Calculated properties

Q: What does r²SCAN+D3(BJ) give for C16H8N2 (P-1)?
A: The effective mass of electrons is 2.13 m₀.

Task: estimate the HSE06+D3 result for ZnGa2S4 (P-3m1) (on the lattice of ZnIn2S4).
Answer: effective mass of electrons 0.25 m₀

Task: estimate the DFT (PBEsol) result for CsSrBiBr6 (P-31c) (on the lattice of CsCaBiBr6).
Answer: effective mass of electrons 1.81 m₀

Q: What does r2SCAN meta-GGA give for GaIrTiBe (F-43m, no. 216)?
A: The effective mass of electrons is 3.36 m₀.

Q: What does DFT (PBEsol) give for LuYC3N6 (Cm, no. 8)?
A: The effective mass of electrons is 0.77 m₀.

Task: estimate the vdW-DF3-opt1 result for PbLa2I2 (R-3m, no. 166) (remark: doubtful: the gap is so narrow that the bands may be inverted).
Answer: effective mass of electrons 0.31 m₀

Q: What does r2SCAN meta-GGA give for YAl3B2N6 (P3m1) (at 10 GPa) (remark: doubtful)?
A: The effective mass of electrons is 1.82 m₀.

Task: estimate the MS-B86bl result for NiSiS (Pca21, no. 29) (at the lattice parameters of PtSiS) (remark: doubtful).
Answer: effective mass of electrons 0.26 m₀

Q: What does r²SCAN+D3(BJ) give for ordered Mg1.5Zn0.5SnO3 (P4mm, no. 99) (pressure: 3 GPa)?
A: The effective mass of electrons is 0.30 m₀.

Q: What does r2SCAN meta-GGA give for PbSb2O6 (P-31m)?
A: The effective mass of electrons is 0.41 m₀.

Task: estimate the r²SCAN+D3(BJ) result for C26H10F4S4 (P21/c, no. 14) (pressure: 2 GPa).
Answer: effective mass of electrons 3.83 m₀

Task: estimate the rVV10 result for C6H21GaN3P (Cc, no. 9).
Answer: effective mass of electrons 0.93 m₀